| formula | space group | system | theory | largest principal value of the lattice thermal conductivity tensor at 150 K (HSE06, phonon BTE) [W/(m·K)] | mean lattice contribution to the thermal conductivity at 150 K with all elements monoisotopic (Boltzmann equation, HSE06) [W/(m·K)] | four-phonon scattering rate normalized to the total rate for heat-carrying phonons at 150 K (BTE at the HSE06 level) [%] | Λ at κ_cum/κL = 0.5 (HSE06 phonon BTE, 150 K) [nm] | lattice contribution to the a-axis thermal conductivity at 150 K (HSE06 + BTE) [W/(m·K)] | BTE-calculated LTC along the b axis at 150 K using HSE06 [W/(m·K)] |
|---|---|---|---|---|---|---|---|---|---|
| BaCu₂O₂ | I4₁/amd, tetragonal | temperature: 150 | HSE06 | 5.57 | 5.04 | 9.7 | 23.0 | 5.57 | 5.57 |